| Formula | Symmetry | Case | observed | Theory | Result |
|---|---|---|---|---|---|
| ordered TaAs$_{0.5}$P$_{0.5}$ | Imm2 | (001)-plane biaxial strain: -2.25% | - | DFT-PBE | lattice parameter along the a axis 3.303 Å; lattice parameter b 3.343 Å; unit-cell parameter c 11.87 Å; density 11.85 g/cm³; average nearest-neighbor distance 2.539 Å; shortest As–neighbor distance in the first coordination shell 2.584 Å |
| TiMoSTe3 | P3m1 | -2.25% uniaxial strain along [0001] | - | rev-vdW-DF2 | lattice parameter along the a axis 3.553 Å; unit-cell parameter c 13.20 Å; density 6.430 g/cm³; average nearest-neighbor distance 2.645 Å; shortest S–neighbor distance in the first coordination shell 2.420 Å; maximum first-shell bond length around sulfur 2.420 Å |
| La$_{4}$AgAuCu$_{2}$Se$_{8}$ | P2 | - | - | DFT-PBEsol | lattice parameter along the a axis 7.578 Å; lattice parameter b 6.434 Å; unit-cell parameter c 7.683 Å; density 7.178 g/cm³; average nearest-neighbor distance 2.595 Å; angle β between the conventional lattice vectors a and c 90.23 degrees |
| TiSnS4 | Imma | +0.5% uniaxial strain along [010] | - | DFT-PBE | lattice parameter along the a axis 6.980 Å; lattice parameter b 7.472 Å; unit-cell parameter c 10.36 Å; density 3.625 g/cm³; average nearest-neighbor distance 2.482 Å; shortest Ti–neighbor distance in the first coordination shell 2.443 Å |
| Ga$_{6}$AlP$_{7}$ | R3m | - | - | DFT-PBE | lattice parameter along the a axis 3.894 Å; unit-cell parameter c 66.74 Å; density 3.764 g/cm³; average nearest-neighbor distance 2.383 Å |
| NiBNP | P-6m2 | - | - | rev-vdW-DF2 | lattice parameter along the a axis 3.148 Å; unit-cell parameter c 6.378 Å; density 3.473 g/cm³; average nearest-neighbor distance 1.818 Å; shortest P–neighbor distance in the first coordination shell 1.818 Å; maximum first-shell bond length around phosphorus 1.818 Å |
| NiAuSn$_{8}$ | C222 | (100)-plane biaxial strain: -1.2% | - | DFT-PBEsol | lattice parameter along the a axis 6.457 Å; lattice parameter b 11.29 Å; unit-cell parameter c 6.351 Å; density 8.646 g/cm³; average nearest-neighbor distance 2.702 Å; shortest Ni–neighbor distance in the first coordination shell 2.678 Å |
| ordered In$_{0.6}$Al$_{0.4}$P | R3m | (0001)-plane biaxial strain: +2.4% | - | DFT-PBE | lattice parameter along the a axis 4.179 Å; unit-cell parameter c 49.46 Å; density 3.685 g/cm³; average nearest-neighbor distance 2.477 Å; shortest In–neighbor distance in the first coordination shell 2.568 Å; maximum first-shell bond length around indium 2.591 Å |
| ordered InTe$_{0.5}$S$_{0.5}$ | Ima2 | 1 GPa | - | DFT (r2SCAN) | lattice parameter along the a axis 6.804 Å; lattice parameter b 8.225 Å; unit-cell parameter c 8.213 Å; density 5.626 g/cm³; average nearest-neighbor distance 2.801 Å; shortest Te–neighbor distance in the first coordination shell 2.816 Å |
| Nb2AlC MAX phase | P63/mmc | +1% biaxial strain in the (11-20) plane | unstrained Nb2AlC (MAX phase, P63/mmc): a = 3.1, c = 13.8 Å; unstrained Nb2AlC (P63/mmc): density 6.34 g/cm³ (polycrystal) | DFT-PBEsol | lattice parameter along the a axis 3.108 Å; unit-cell parameter c 13.98 Å; density 6.435 g/cm³; average nearest-neighbor distance 2.347 Å; shortest Nb–neighbor distance in the first coordination shell 2.169 Å; maximum first-shell bond length around niobium 2.181 Å |
| In$_{3}$Sn$_{2}$ | Fmmm | (001)-plane biaxial strain: +0.8% | - | DFT-PBEsol | lattice parameter along the a axis 4.415 Å; lattice parameter b 4.818 Å; unit-cell parameter c 24.52 Å; density 7.410 g/cm³; average nearest-neighbor distance 3.268 Å; shortest Sn–neighbor distance in the first coordination shell 3.268 Å |
| Ge4STeSe2 | Pm | -1% biaxial strain in the (001) plane | - | rVV10 | lattice parameter along the a axis 4.528 Å; lattice parameter b 3.931 Å; unit-cell parameter c 11.37 Å; density 4.988 g/cm³; average nearest-neighbor distance 2.585 Å; shortest Te–neighbor distance in the first coordination shell 2.771 Å |